formula	space group	system	functional	remark	energy measured from that of the P31m ordering with an unlike-pair fraction of 67% [meV atom⁻¹]
Zn3SiGe2C3S3	P31m	P31m order with 33% unlike pairs	rSCAN	doubtful: it includes the strain energy of another functional's geometry	7.075